DFT results

Na3O4V (Pnma, no. 62) | DFT-r2SCAN | formation energy: -2.33 eV/atom [expt.: Na3O4V (phase not stated): formation enthalpy = -420 kcal/mol (298 K)]